Calculations on the gas-phase reaction SiH3Me → SiH3 + Me with a collision-limit estimate on ωB97M(2)//PBE0-D3(BJ) (remark: not checked against measurements) yield an upper-bound log10 k(p→∞) at 200 °C, with k in s⁻¹ of -23.3, an upper-bound log10 k(p→∞) at 300 °C, with k in s⁻¹ of -16.1 and an upper-bound log10 k(p→∞) at 400 °C, with k in s⁻¹ of -11.0. Calculations on the reaction Al(N(CH3)2)2(acac)* → Al(N(CH3)2)2* + acac* on Al-terminated θ-CuAl2(001) (acac: acetylacetonate) with harmonic transition-state theory on r2SCAN+rVV10//rev-vdW-DF2 (remark: the same calculation in rev-vdW-DF2 missed its lab check on barriers; the surface itself rearranges; DFT didn't follow the whole path) yield a lg(k_fwd/s⁻¹) at 200 °C of -1.5, a lg(k_fwd/s⁻¹) at 300 °C of 1.0, a lg(k_fwd/s⁻¹) at 400 °C of 2.7, a log10 of the reverse rate constant in s⁻¹ at 300 °C, per site at unit coverages of 3.1 and a log10 of the reaction probability per gas-surface collision at 300 °C of 0.0. With RPBE//rev-vdW-DF2, we obtain for the reaction SiBr2I* → SiBrI* + Br* on Si-terminated Mo3Si(110) an activation barrier relative to the adsorbed reactant of 0.28 eV. With binary-encounter-Bethe (BEB) theory on Hartree-Fock orbitals with an ωB97M-V threshold, we obtain for gaseous InCl2(OPh) (name: dichloro(phenoxo)indium) (remark: not checked against measurements) an electron-impact TICS at 10 eV of 0.403 Å², an electron-impact TICS at 12 eV of 1.12 Å², an electron-impact TICS at 15 eV of 3.13 Å², an electron-impact TICS at 20 eV of 7.84 Å², an electron-impact TICS at 30 eV of 14.7 Å² and an electron-impact TICS at 50 eV of 20.9 Å². With r2SCAN+rVV10, we obtain for antipolar orthorhombic (Pbca) Hf0.5Zr0.5O2 with Ni on 6.25% of the cation sites and compensating vacancies on 3.12% of the O sites (stress-free, one quasi-random Hf15Zr15Ni2O62 cell) (remark: not checked against measurements) a shortest pseudocubic lattice parameter of 5.004 Å, a b_pc (a_pc ≤ b_pc ≤ c_pc) of 5.081 Å and a long-axis lattice parameter of the pseudocubic cell of 5.219 Å. With r2SCAN on r2SCAN+rVV10 geometries, we obtain for reacted InMe3 (split into CH3In (on Ru) and 2 × CH3 (on Ru)) on (2×2)-O_hcp/Ru(0001) at θ_O = 0.25 (areal coverage of 0.99 per square nanometer) (remark: other products may be lower) a work function after adsorption of 4.53 eV. With r2SCAN+rVV10, we obtain for the reaction Hf(NMe2)4 → C8H23HfN4* + H* (by C-H scission; Hf(NMe2)4 = tetrakis(dimethylamido)hafnium) at a full inhibitor layer of thiophene (bound by thiophene → C4H4S*; 2.7 per nm²), less one molecule per cell, on clean W(110) surface (1.48 nm² surface unit cell) a TS bond length of the reacting C–H pair of 1.68 Å, a TS bond length of the reacting H–W pair of 1.82 Å and a TS bond length of the reacting C–W pair of 2.60 Å. With DFT (r2SCAN), we obtain for Ti_Al at the Σ5 (310)[001] STGB in L1₂ Al₃Sc (replacing the most tightly squeezed aluminum atom, one solute atom for every 1.06 nm²) (remark: not checked against measurements) an E_seg vs. substitutional solute in bulk Al₃Sc (E_seg < 0: segregation favored) of 0.31 eV. With ωB97M-V//ωB97X-D3(BJ), we obtain for the gas-phase dissociative electron attachment e⁻ + Ru(NMe2) → Ru + NMe2⁻ (remark: not checked against measurements; an atom's spin-orbit lowering may be too small) a thermodynamic threshold (T = 0 K) of 1.86 eV. Calculations on an interstitial Na atom in amorphous hydrogenated silicon nitride, a-SiN:H, containing 20 at.% H (E_F at midgap) with DFT (r2SCAN) (remark: not checked against measurements; the glass is a bond-switching model; the guest binds to a flaw of the glass in some cells) yield a ground-state charge state of 1 e. With r2SCAN ΔSCF, we obtain for a Ga atom (neighbours O at 1.86, 1.88, 1.89, 1.93 and 2.06 Å; nearest metal Ga at 2.88 Å) in amorphous form of Ga₂O₃ (non-defective cell, melt-quench realization 2) (remark: not checked against measurements; a learned potential made the glass) a XPS chemical shift ΔE_b of the Ga 2p level relative to its mean in the defect-free film of -0.20 eV. Calculations on C2H6 adsorbed on bare bixbyite Y2O3(111) (coverage 0.52 per nm², intact) with r2SCAN+rVV10 yield a net Bader charge of the adsorbate of -0.03 e and a VL shift upon adsorption of -0.17 eV. With HSE06 on r2SCAN geometries, we obtain for an O atom (neighbours Zn at 1.89 Å (which has 3 O), Zn at 1.99 Å (3 O), Zn at 1.99 Å (4 O), Zn at 2.05 Å (4 O); 2.97 Å from the defect) at an O vacancy (charge +1; the missing O was bonded to 5 Zn; nearest metals Zn at 2.2 Å, Zn at 2.2 Å, Zn at 2.3 Å, Zn at 2.4 Å and Zn at 2.7 Å) in amorphous ternary oxide containing gallium and zinc in a mole ratio of 1 to 5 (remark: a learned potential made the glass; it may ionize in a larger cell; this form is never the stable one in HSE06) a N_s↑ − N_s↓ in the atom's PAW sphere of 0.009 electrons and a p-electron spin moment of the atom within its PAW sphere of 0.044 electrons. Calculations on the point defect Cu(Ba) in tetragonal BaTiO₃ (P4mm) with G₀W₀@r2SCAN + r2SCAN relaxation energies (remark: the perfect host is probably unstable at 0 K; less sure for a partly filled d or f shell; the host's gap is unsure; not converged with the cell's size; not checked against measurements) yield an ε(0/+1) − E_v of 1.09 eV. With optB88-vdW//rev-vdW-DF2, we obtain for AlF_ads → Al_ads + F_ads on the (111) surface of molybdenum (remark: this method puts whole depositions too far uphill) a ΔE_rxn (species adsorbed separately) of 0.18 eV. Calculations on gaseous MoO2Cl (name: chlorodioxomolybdenum) with ωB97M-V without VV10//ωB97X-D3(BJ) (remark: not checked against measurements) yield an isotropic static electronic polarizability of 8.57 Å³.